First-principles data

Task: estimate the hybrid DFT (HSE06) result for ScAuTe2 (space group I-42d) (fixed AgScTe2 cell).
Answer: calculated bandgap 1.74 eV

Q: What does hybrid DFT (HSE06) give for Ca5Au4Mg (space group P4/mmm) (-1.2% uniaxial strain along [001])?
A: The calculated bandgap is 0.00 eV.

Q: What does DFT (PBEsol) give for KCN (space group Cc) (at 1 GPa) (remark: doubtful)?
A: The calculated bandgap is 4.98 eV.

Task: estimate the vdW-DF result for Sn2Mg2CsAs3 (space group Pmmm).
Answer: calculated bandgap 0.00 eV

Task: estimate the hybrid DFT (HSE06) result for Hf4PbC2Se (space group P-6m2).
Answer: calculated bandgap 0.00 eV

Q: What does B3LYP give for C2H7N3O2 (space group P-1) (biaxially strained by +2.4% in the (010) plane, cell otherwise fixed)?
A: The calculated bandgap is 5.57 eV.

Q: What does ωB97X give for Zn2HgMgTe4 (space group Amm2)?
A: The calculated bandgap is 5.56 eV.

Task: estimate the hybrid DFT (HSE06) result for ZnHg3STe3 (space group R3m) (under +5.4% shear between [11-20] and [0001]) (remark: doubtful: the cell may not be fully relaxed).
Answer: calculated bandgap 0.54 eV

In the lab, unstrained Lu2S3 (corundum, R-3c) shows a band gap of 3.18 eV.
Q: What does HSE06+D3(BJ) give for Lu2S3 (space group Pnma) (on the lattice of Bi2S3)?
A: The calculated bandgap is 2.68 eV.

Task: estimate the mTASK result for LiBaCa3B3N6 (space group R-3m).
Answer: calculated bandgap 4.66 eV

Task: estimate the AM05 result for AsO2 (arsenic dioxide) (space group C2/c).
Answer: calculated bandgap 2.03 eV

Q: What does DFT (PBEsol) give for CuMn2Al3 (space group P4/mmm)?
A: The calculated bandgap is 0.00 eV.